r2SCAN+U run on triclinic NiO₆V₂ (remark: the magnetic order is undecided) finished: magnetization M = 0.22 μB/atom
r2SCAN+rVV10 run on Sr3GeO5 in Pa-3 finished: magnetization M = 0.00 μB/atom
r²SCAN run on CsCl-type FeTi finished: magnetization M = 0.00 μB/atom
r2SCAN+U+rVV10 run on K2La2Ti3O10 in I4/mmm finished: magnetization M = 0.00 μB/atom
r²SCAN run on orthorhombic As₄Hf₅ in No. 64 finished: magnetization M = 0.00 μB/atom
r²SCAN run on orthorhombic Al₃Rh₅ in No. 65 finished: magnetization M = 0.00 μB/atom
r2SCAN+rVV10 run on BaLa2ZnSe5 in Pnma finished: magnetization M = 0.00 μB/atom
r²SCAN run on rhombohedral AuBa₂Cu₄La in No. 166 finished: magnetization M = 0.00 μB/atom
r²SCAN run on rhombohedral Ca₃LiO₆Ru in No. 167 finished: magnetization M = 0.00 μB/atom
r²SCAN run on tetragonal GaN₃Ra₃ in No. 123 finished: magnetization M = 0.00 μB/atom
vdW-DF-cx run on tetragonal Mo₂SiV in No. 131 finished: magnetization M = 0.00 μB/atom
r²SCAN run on hexagonal Hf₃N₂Sn in No. 194 finished: magnetization M = 0.00 μB/atom